DFT results

TiZrHfN3 (#107), biaxial ε∥ = +0.75%, (100) plane / PBEsol / lattice constant c: 13.42 angstrom / ρ: 9.002 g/cc / average nearest-neighbor distance ⟨dNN⟩: 2.183 angstrom / shortest Hf nearest-neighbour distance: 2.128 angstrom / longest Hf–neighbour distance in the first coordination sphere: 2.299 angstrom / εzz (z normal to the (100) plane): -0.511 %